DFT (PBEsol) predicts that RuGe₂ (No. 12) (at 20 GPa) has a lowest optical phonon at the zone centre (negative if imaginary) of 143.0 cm⁻¹.
GFN1-xTB (tight binding) predicts that AgCu₈ (No. 139) has a lowest optical phonon at the zone centre (negative if imaginary) of 37.51 cm⁻¹.
HSE06 hybrid DFT predicts that TaWMo₂ (No. 12) has a lowest optical phonon at the zone centre (negative if imaginary) of 134.6 cm⁻¹.
PET-OMAD-S (machine-learned potential) gives ZrTi₄NbN₆ (No. 156) a lowest optical phonon at the zone centre (negative if imaginary) of 101.4 cm⁻¹.
SG4 gives Sr₂AgZn (No. 123) a lowest optical phonon at the zone centre (negative if imaginary) of 59.05 cm⁻¹.
rVV10 gives HfPt4S10 (C2/m) (on the lattice of HfSn4S10) a lowest optical phonon at the zone centre (negative if imaginary) of 10.13 cm⁻¹.
r2SCAN meta-GGA predicts that B19 TiPt (Pmma) (+2% biaxial strain in the (001) plane) has a lowest optical phonon at the zone centre (negative if imaginary) of 65.21 cm⁻¹.
DFT-LDA gives AlGa₂PBi₂ (No. 119) a lowest optical phonon at the zone centre (negative if imaginary) of 37.96 cm⁻¹.